tetragonal Cu<sub>2</sub>TlGaS<sub>4</sub> (space group I-4) was studied in MS0, where its ΔE<sub>f</sub> equals -0.4 eV atom⁻¹.
Within AM05, Be2CdZnS4 (space group P3m1) (remark: doubtful: it includes the strain energy of another functional's geometry) is found to have a ΔE<sub>f</sub> of -0.7 eV atom⁻¹.
tetragonal MgYNO (space group P4/mmm) was studied in PBEsol, where its ΔE<sub>f</sub> equals -2.2 eV atom⁻¹.
Within r2SCAN, trigonal BeZn<sub>2</sub>Te<sub>3</sub> (space group P3m1) is found to have a ΔE<sub>f</sub> of -0.5 eV atom⁻¹.
orthorhombic MgPd<sub>5</sub> (space group Cmmm) was studied in LDA, where its ΔE<sub>f</sub> equals -0.3 eV atom⁻¹.
Within r2SCAN, orthorhombic Sc<sub>3</sub>Se<sub>2</sub>S (space group Cmcm) is found to have a ΔE<sub>f</sub> of -1.9 eV atom⁻¹.
Within HSE06, trigonal W<sub>3</sub>TiV<sub>2</sub>C<sub>6</sub> (space group P3m1) is found to have a ΔE<sub>f</sub> of -0.2 eV atom⁻¹.
monoclinic In<sub>6</sub>P<sub>4</sub>SbAs (space group Cm) was studied in LDA (remark: doubtful: it includes the strain energy of another functional's geometry), where its ΔE<sub>f</sub> equals -0.2 eV atom⁻¹.